DFT results

BiGaIn2S6 (space group P2_1/m), (010) surface, 3.8 Å film by PBEsol → surface formation energy 0.21 J/m²
NiAuSn4 (space group P21/c), (010) surface, 12.7 Å film by LDA → density of electronic states g(E) within roughly 0.2 eV on either side of the Fermi level 0.496 states/eV per atom
Si2Sn (space group P2/m), substitutional N on the Si site (N_Si) (site 2 of 4), 1 in 16 by r2SCAN → unit cell dimension a 7.298 Å, unit-cell parameter b 4.024 Å, length of lattice vector c 9.892 Å, average distance from the dopant site to its 4 nearest neighbors 2.227 Å, change in average atomic volume -1.774 %
TaSn2PtSe8 (space group Pm) by r2SCAN+D3(BJ) → mean interlayer d-spacing 6.078 Å
Hf3Se8Ta (space group P-3m1), neutral vacancy on the Se sublattice (V_Se) (site 3 of 4), 36-atom cell by HSE06+D3(BJ) → density of electronic states g(E) within roughly 0.4 eV on either side of the Fermi level 0.337 states/eV per atom
Ba6IrO2 (space group C2/m), (010) surface, 8.7 Å film by r2SCAN → work function φ 2.24 eV
CsNa2TaS4 (space group I-42m), (100) surface, 10.8 Å film by r2SCAN → ionisation energy 6.03 eV
ScSe2 (space group P-1), nanosheet, 3 layers by r2SCAN+D3(BJ) → E_vac − E_CBM 4.76 eV
CaHfLa2O6 (space group R3), substitutional vanadium on the Hf site, 1 in 4 by WC (remark: doubtful: it includes the strain energy of another functional's geometry) → substitution energy 3.62 eV
1T-SiTe2, substitutional Re on the Si site (Re_Si), 1 in 9 by PET-OMAD-S (machine-learned potential) (remark: doubtful: it includes the strain energy of another functional's geometry) → substitution energy 0.64 eV
CoRuTaZn (space group F-43m) by r2SCAN+rVV10 → volume per atom 13.4 A^3/atom
AlGaTi (space group I4_1/amd), (001) surface, 6.0 Å film by PBEsol+DMFT → largest screened d-shell local moment in the paramagnetic phase 0.188 Bohr magnetons, largest instantaneous d-shell magnetic moment 1.670 Bohr magnetons, quasiparticle mass renormalization 1.204
Pt2Si3 (space group P6_3/mmc), (10-10) surface, 13.5 Å film by SevenNet-l3i5 (machine-learned potential) → surface formation energy 1.36 J/m²
MgV2Cl6 (space group C2/m) by rVV10 (remark: not the ground state) → volume per atom 21.9 A^3/atom
Zr4V2C3N3 (space group P3m1), neutral N vacancy (next to 6 V), 36-atom cell by r2SCAN → density of electronic states g(E) within roughly 0.4 eV on either side of the Fermi level 0.341 states/eV per atom, spin polarization near the Fermi level 22.37 %, net spin magnetisation per cell 4.767 Bohr magnetons, maximum site-projected spin moment 1.460 Bohr magnetons
YIr2Si2 (space group Cmme), Ta substituting for Y, 1 in 6 by optB88-vdW → density of electronic states g(E) within roughly 0.4 eV on either side of the Fermi level 0.444 states/eV per atom